Simulation summary

* NH/m-HfO2(-111) (clean surface), coverage 0.76 × 10¹⁴ cm⁻², molecular state: r²SCAN+rVV10 E_def,surf 0.59 eV, E(adsorbate in adsorbed geometry) − E(relaxed free adsorbate) 0.01 eV, interaction energy of the deformed adsorbate and surface -2.98 eV, nonlocal dispersion contribution to the adsorption energy -0.14 eV, ΔZPE_ads 0.22 eV, highest harmonic vibrational frequency of the adsorbate 3476 1/cm
* HNMe2 adsorbed on diamond(111), with one H on each top C atom, coverage 1.14 per nm², intact: r²SCAN+rVV10 E_def,surf 0.00 eV, E(adsorbate in adsorbed geometry) − E(relaxed free adsorbate) 0.00 eV, interaction energy of the deformed adsorbate and surface -0.29 eV, nonlocal dispersion contribution to the adsorption energy -0.21 eV
* ZrCl4/Si(111):OH, with each top-layer Si bonded to a single OH, coverage 0.87 × 10¹⁴ cm⁻², molecular state: r²SCAN+rVV10 (remark: an idealized termination; at best metastable, as a reacted form is lower in r2SCAN+rVV10) E_def,surf 1.29 eV, E(adsorbate in adsorbed geometry) − E(relaxed free adsorbate) 1.44 eV, interaction energy of the deformed adsorbate and surface -3.87 eV, nonlocal dispersion contribution to the adsorption energy -0.50 eV, ΔZPE_ads 0.02 eV, highest harmonic vibrational frequency of the adsorbate 392 1/cm
* SiH2Cl2 adsorbed on Ge(111), with one H on each top Ge atom, coverage 0.80 per nm², intact: r²SCAN+rVV10 E_def,surf 0.00 eV, E(adsorbate in adsorbed geometry) − E(relaxed free adsorbate) 0.00 eV, interaction energy of the deformed adsorbate and surface -0.23 eV, nonlocal dispersion contribution to the adsorption energy -0.18 eV, ΔZPE_ads 0.01 eV, highest harmonic vibrational frequency of the adsorbate 2277 1/cm
* InMe3 adsorbed on hydroxylated α-Al2O3(0001), with 5.1 terminal OH and 5.1 bridging OH per nm², coverage 0.73 × 10¹⁴ cm⁻², molecular state: r²SCAN+rVV10 (remark: partly dissociated, with a bond stretched by over 18%; a bond of the surface opens) E_def,surf 1.81 eV, E(adsorbate in adsorbed geometry) − E(relaxed free adsorbate) 1.79 eV, interaction energy of the deformed adsorbate and surface -4.73 eV, nonlocal dispersion contribution to the adsorption energy -0.43 eV
* SiHCl3 adsorbed on bare AlN(10-10), coverage 1.08 per nm², intact: r²SCAN+rVV10 (remark: partly dissociated, with a bond stretched by over 18%; at best metastable, as a reacted form is lower in r2SCAN+rVV10) E_def,surf 1.03 eV, E(adsorbate in adsorbed geometry) − E(relaxed free adsorbate) 3.45 eV, interaction energy of the deformed adsorbate and surface -7.50 eV, nonlocal dispersion contribution to the adsorption energy -0.41 eV, ΔZPE_ads 0.03 eV, highest harmonic vibrational frequency of the adsorbate 1572 1/cm